Computed values

DFT (r2SCAN) run on cotunnite-type PbBr2 (space group #62), at 6 GPa (remark: without LO-TO splitting) finished: highest optical phonon frequency at Γ = 164 cm-1